## aqueous complexation reaction [Co(H2O)6]³⁺ + C3H3N2⁻ = [Co(C3H3N2)(H2O)5]²⁺ + H2O, ligand, in any protonation state: imidazole
LC-ωPBE-D3(BJ)/SMD//B3LYP-D4 with no outer waters results
remark: the same calculation in ωB97M-V/SMD missed its lab check; the method's mean absolute error on like measurements is 8.8 log units; a ligand is largely a radical, so the oxidation state is only formal
log10 of the stability constant at 25 °C: 39.3

## aqueous complexation of [Fe(H2O)6]²⁺ by C6H5O7³⁻ yielding [Fe(C6H5O7)(H2O)3]⁻ plus 3 H2O, ligand, in any protonation state: citrate
r²SCAN-D4/SMD//B3LYP-D4 with 12 explicit outer waters results
remark: the same calculation in ωB97M-V/SMD missed its lab check; the method's mean absolute error on like measurements is 1.9 log units
log10 of the stability constant at 25 °C: 13.1

## the aqueous equilibrium [ZrCl4(H2O)2] + Cl⁻ ⇌ [ZrCl5(H2O)]⁻ + H2O
r²SCAN-D4/SMD//B3LYP-D4 with 12 explicit outer waters results
remark: the same calculation in ωB97M-V/SMD missed its lab check; the method's mean absolute error on like measurements is 1.9 log units
log10 of the stability constant at 25 °C: -1.7

## [In(H2O)6]^3+ + C3H4N2 <=> [In(C3H4N2)(H2O)5]^3+ + H2O (aqueous), ligand, in any protonation state: pyrazole
ωB97M-V/SMD//B3LYP-D4 with no outer waters results
remark: this method missed its lab check; the method's mean absolute error on like measurements is 8.1 log units; a structure keeps a stray imaginary mode
log10 of the stability constant at 25 °C: 3.0
standard-state reaction Gibbs free energy (25 °C): -17.0 kJ/mol

## reaction of [Zn(C3H4N2)(H2O)5]²⁺ with C3H4N2 in water to give [Zn(C3H4N2)2(H2O)4]²⁺ and H2O, ligand, in any protonation state: pyrazole
r²SCAN-D4/SMD//B3LYP-D4 with no outer waters results
remark: the same calculation in ωB97M-V/SMD missed its lab check; the method's mean absolute error on like measurements is 8.8 log units
log10 of the stability constant at 25 °C: 1.3

## aqueous complexation reaction [Ga(H2O)6]³⁺ + C2F3O2⁻ = [Ga(C2F3O2)(H2O)5]²⁺ + H2O, ligand, in any protonation state: trifluoroacetate
LC-ωPBE-D3(BJ)/SMD//B3LYP-D4 with no outer waters results
remark: the same calculation in ωB97M-V/SMD missed its lab check; the method's mean absolute error on like measurements is 8.8 log units
log10 of the stability constant at 25 °C: 6.1

## ligand substitution [Ru(H2O)6]³⁺ + C6H5O3⁻ → [Ru(C6H5O3)(H2O)4]²⁺ + 2 H2O in water, ligand, in any protonation state: maltolate
ωB97M-V/SMD//B3LYP-D4 with 12 explicit outer waters results
remark: this method missed its lab check; the method's mean absolute error on like measurements is 1.8 log units
log10 of the stability constant at 25 °C: 14.0
standard-state reaction Gibbs free energy (25 °C): -80.2 kJ/mol

## the aqueous equilibrium [Y(H2O)8]³⁺ + F⁻ ⇌ [YF(H2O)7]²⁺ + H2O
ωB97M-V/SMD//B3LYP-D4 with 12 explicit outer waters plus a DLPNO-CCSD(T) correction found without them results
remark: the same calculation in ωB97M-V/SMD missed its lab check; the method's mean absolute error on like measurements is 2.3 log units
log10 of the stability constant at 25 °C: 6.5